DFT results

With r2SCAN+U, we obtain for the (001) CuNiF4 surface (P21/c) (F termination above F and CuNi) a half the trace of the surface stress tensor (tensile positive) of 1.0 N/m.

With r²SCAN, we obtain for the (001) surface of Pt2NiGe (Fmmm) (ending in half a plane of Pt over Ge) a half the trace of the surface stress tensor (tensile positive) of 1.7 N/m.

With r2SCAN+rVV10, we obtain for the (10-2) surface of Yb2GeSe4 (P21/m) (ending in Se over half a plane of Yb, half a plane of Yb, Se and Ge) a half the trace of the surface stress tensor (tensile positive) of 1.3 N/m.

With r²SCAN, we obtain for the (011) Ba3Pt4In4 surface (Immm) (Ba termination above In and Pt) a half the trace of the surface stress tensor (tensile positive) of 1.5 N/m.

With r²SCAN, we obtain for the (101) PuWC2 surface (Pnma) (Pu termination above C) a half the trace of the surface stress tensor (tensile positive) of -2.8 N/m.

Calculations on the (20-1) V3Te4 surface (C2/m) (Te termination above VTe) with r²SCAN yield a half the trace of the surface stress tensor (tensile positive) of 0.9 N/m.

With r2SCAN+U, we obtain for the (101) surface of AgFe(SO4)2 (C2/m) (ending in O over O and 2 O) a half the trace of the surface stress tensor (tensile positive) of 1.2 N/m.

Calculations on the (103) CuAg5 surface (P4/mmm) (CuAg5 termination above CuAg5) with r²SCAN yield a half the trace of the surface stress tensor (tensile positive) of 1.2 N/m.

With r²SCAN, we obtain for the (100) surface of Zr2TiZn3 (P4/mmm) (ending in half a plane of Zn over Zr2Ti) a half the trace of the surface stress tensor (tensile positive) of 2.4 N/m.

Calculations on the (001) YSc3O surface (P21/c) (Sc2O termination above YSc) with r²SCAN yield a half the trace of the surface stress tensor (tensile positive) of 1.0 N/m.

Calculations on the (001) SrCuSn2 surface (Cmcm) (SrCuSn2 termination above SrCuSn2) with r²SCAN yield a half the trace of the surface stress tensor (tensile positive) of 1.9 N/m.

With r2SCAN+rVV10, we obtain for the (100) rock-salt SnTe surface (SnTe termination above SnTe) a half the trace of the surface stress tensor (tensile positive) of -0.1 N/m.

With r²SCAN, we obtain for the (20-1) La3ONSe2 surface (C2/m) (O termination above La) a half the trace of the surface stress tensor (tensile positive) of 0.9 N/m.

With r²SCAN, we obtain for the (211) HfNi4P2 surface (P42/mnm) (Ni termination above NiP) a half the trace of the surface stress tensor (tensile positive) of 1.7 N/m.

Calculations on the (001) Cu2PSe4 surface (I-42m) (a half-occupied layer of P termination above 2 Se) with r²SCAN yield a half the trace of the surface stress tensor (tensile positive) of 0.5 N/m.

With r²SCAN, we obtain for the (101) surface of Mg3Au2Sn (P4/mmm) (ending in Au over Mg) a half the trace of the surface stress tensor (tensile positive) of 1.1 N/m.

With r2SCAN+rVV10, we obtain for the (116) AgIn2AsS2 surface (I-4m2) (AgIn2AsS2 termination above AgIn2AsS2) a half the trace of the surface stress tensor (tensile positive) of 0.4 N/m.

Calculations on the (10-11) surface of BaAg6F12 (R-3m) (ending in Ag (out of AgF2) over 2 F (out of AgF2) and 2 F) with r²SCAN yield a half the trace of the surface stress tensor (tensile positive) of 1.0 N/m.

Calculations on the (010) surface of Ni3Sn (Pmmn) (ending in half a plane of Ni over NiSn) with r²SCAN yield a half the trace of the surface stress tensor (tensile positive) of 1.1 N/m.

With r²SCAN, we obtain for the (001) Bi2RuO6 surface (C2/m) (Bi termination above O) a half the trace of the surface stress tensor (tensile positive) of 1.0 N/m.

Calculations on the (10-11) Sc4Pd2AuZn surface (R-3m) (a half-occupied layer of Zn termination above Sc) with r²SCAN yield a half the trace of the surface stress tensor (tensile positive) of 0.9 N/m.

Calculations on the (101) Zn2InGa2 surface (I4/mmm) (a half-occupied layer of In termination above Ga) with r²SCAN yield a half the trace of the surface stress tensor (tensile positive) of 0.6 N/m.

Calculations on the (001) Ta2Si surface (Pnma) (Ta termination above Si) with r²SCAN yield a half the trace of the surface stress tensor (tensile positive) of 0.7 N/m.

With r²SCAN, we obtain for the (001) Nb4NiSi surface (P4/mcc) (a half-occupied layer of NiSi termination above 4 Nb) a half the trace of the surface stress tensor (tensile positive) of 2.1 N/m.

Calculations on the (001) Sc3Se surface (Cmcm) (a half-occupied layer of ScSe termination above Sc) with r²SCAN yield a half the trace of the surface stress tensor (tensile positive) of 0.5 N/m.

Calculations on the (10-11) surface of Hf2Ta2Al3 (P6/mmm) (ending in half a plane of Al over Ta) with r²SCAN yield a half the trace of the surface stress tensor (tensile positive) of 2.5 N/m.

Calculations on the (110) Nb3Al2C surface (P4132) (2 Nb termination above 2 Al) with r²SCAN yield a half the trace of the surface stress tensor (tensile positive) of 1.2 N/m.

Calculations on the (001) SrCo2(PO4)2 surface (P-1) (Sr termination above O) with r2SCAN+U yield a half the trace of the surface stress tensor (tensile positive) of -0.1 N/m.

Calculations on the (001) ScAu3 surface (Pmmn) (2 Au termination above ScAu) with r²SCAN yield a half the trace of the surface stress tensor (tensile positive) of 1.7 N/m.

With r²SCAN, we obtain for the (001) surface of NbPtGe (Pnma) (ending in Nb over Ge) a half the trace of the surface stress tensor (tensile positive) of 4.0 N/m.

Calculations on the (110) surface of rock-salt ScSb (Fm-3m) (ending in half a plane of ScSb over ScSb) with r2SCAN+rVV10 yield a half the trace of the surface stress tensor (tensile positive) of 0.8 N/m.

With r²SCAN, we obtain for the (01-12) Y2Rh3Ge surface (R-3m) (a half-occupied layer of RhGe termination above Y) a half the trace of the surface stress tensor (tensile positive) of 2.5 N/m.